Simulation summary

Cu2O(100) with 5.6 bridging OH/nm² (model of native copper oxide), reaction O-H* + Ru(tmm)(CO)3 → O-Ru(CO)3(tmm·H)* (Ru(tmm)(CO)3 = tricarbonyl(trimethylenemethane)ruthenium) at a full inhibitor layer of acetylacetone (enol) (bound by Hacac + OH* → C5H7O2* + H2O; 2.8 per nm²), less one molecule per cell,, 1.43 nm² cell, gas at 10 Pa | transition-state theory on optB88-vdW//r2SCAN+rVV10 (remark: not checked against measurements; with estimated vibrations) | Arrhenius Ea of the reaction from the adsorbed state at 250 °C 1.28 eV | log10[k(250 °C)/s⁻¹] for the adsorbed precursor state reacting 0.5 | decadic logarithm of the reverse reaction rate constant, k in s⁻¹, at 250 °C 6.2 | log10(forward TOF / s⁻¹) at 250 °C, without the back reaction -6.2
pristine (100) surface of TiN, reaction [C5H7O2]* + Mo(PhEt)2 → [C5H7O2]Mo(PhEt)* + PhEt (Mo(PhEt)2 = bis(ethylbenzene)molybdenum) at a full inhibitor layer of acetylacetone (enol) (bound by Hacac → C5H7O2* + ½ H2; 3.4 per nm²), 1.78 nm² cell, gas at 10 Pa | transition-state theory on r2SCAN+rVV10 (remark: not checked against measurements; a higher saddle may lie on the way; from a constrained structure, not a true saddle; with estimated vibrations) | Arrhenius Ea of the reaction from the adsorbed state at 250 °C 4.18 eV | log10 of the prefactor of the reaction from the adsorbed state in s⁻¹ at 250 °C 12.8 | log10[k(250 °C)/s⁻¹] for the adsorbed precursor state reacting -27.4 | base-10 logarithm of the reactive sticking coefficient, 250 °C -40.5
amorphous SiO2 with 4.1 OH/nm², reaction O-H* + Ru(tmm)(CO)3 → O-Ru(CO)3(tmm·H)* (Ru(tmm)(CO)3 = tricarbonyl(trimethylenemethane)ruthenium) at a full inhibitor layer of methanesulfonic acid (bound by MeSO3H + OH* → CH3SO3* + H2O; 3.4 per nm²), less one molecule per cell,, 1.45 nm² cell, gas at 10 Pa | transition-state theory on ωB97M-V//r2SCAN+rVV10 (remark: not checked against measurements; from a constrained structure, not a true saddle; one patch of a glass that a learned potential made; the slab has a lower form; with estimated vibrations) | Arrhenius Ea of the reaction from the adsorbed state at 250 °C 1.46 eV | log10[k(250 °C)/s⁻¹] for the adsorbed precursor state reacting -2.1 | decadic logarithm of the reverse reaction rate constant, k in s⁻¹, at 250 °C 4.3 | log10(forward TOF / s⁻¹) at 250 °C, without the back reaction -8.3
bare molybdenum(110), reaction MoCl5 → MoCl4* + Cl* at a full inhibitor layer of trimethylamine (bound by NMe3 → C3H8N* + ½ H2; 3.3 per nm²), less one molecule per cell,, 1.54 nm² cell, gas at 10 Pa | transition-state theory on r2SCAN+rVV10 (remark: not checked against measurements; from a constrained structure, not a true saddle; other bonds change too; with estimated vibrations) | Arrhenius Ea of the reaction from the adsorbed state at 400 °C 0.51 eV | log10 of the prefactor of the reaction from the adsorbed state in s⁻¹ at 400 °C 13.2 | log10[k(400 °C)/s⁻¹] for the adsorbed precursor state reacting 9.4 | decadic logarithm of the reverse reaction rate constant, k in s⁻¹, at 400 °C -0.7 | base-10 logarithm of the reactive sticking coefficient, 400 °C 0.0